{"compound": "Cu2ZnSnSe4", "space_group": "I-42m", "system": "holes", "method": "HSE06+SOC", "Seebeck coefficient at 900 K and a carrier concentration of 1e+18 cm⁻³ [μV K⁻¹]": 24, "Seebeck coefficient at 900 K and a carrier concentration of 1e+19 cm⁻³ [μV K⁻¹]": 456, "Seebeck coefficient at 900 K and a carrier concentration of 1e+20 cm⁻³ [μV K⁻¹]": 292, "Seebeck coefficient at 900 K and a carrier concentration of 1e+21 cm⁻³ [μV K⁻¹]": 137}
{"compound": "BaZnSi", "space_group": "P6_3/mmc, no. 194", "system": "n-type conduction", "method": "HSE06+SOC", "Seebeck coefficient at 900 K and a carrier concentration of 1e+18 cm⁻³ [μV K⁻¹]": 0, "Seebeck coefficient at 900 K and a carrier concentration of 1e+20 cm⁻³ [μV K⁻¹]": -2}
{"compound": "YNb3S6", "space_group": "P63/mcm", "system": "holes", "method": "r2SCAN+SOC", "remark": "The undoped crystal's own electrons and holes change the coefficient by 10 μV/K or more up to 10¹⁸ per cm³ at 600 K and up to 10¹⁹ at 900 K, and the second set's often at heavier doping and lower temperature too. Those values hang on the gap, and on giving electrons and holes the same relaxation time. r2SCAN usually makes a gap too narrow. HSE06 gives these bands a gap of 0.85 eV", "Seebeck coefficient at 900 K and a carrier concentration of 1e+18 cm⁻³ [μV K⁻¹]": 28}
{"compound": "ordered Bi2Se1.5S1.5", "space_group": "Pmc2_1, no. 26", "system": "free holes", "method": "r2SCAN+SOC", "remark": "The undoped crystal's own electrons and holes change the coefficient by 10 μV/K or more up to 10¹⁹ per cm³ at 900 K, and the second set's often at heavier doping and lower temperature too. Those values hang on the gap, and on giving electrons and holes the same relaxation time. r2SCAN usually makes a gap too narrow. HSE06 gives these bands a gap of 1.11 eV", "Seebeck coefficient at 900 K and a carrier concentration of 1e+18 cm⁻³ [μV K⁻¹]": 104}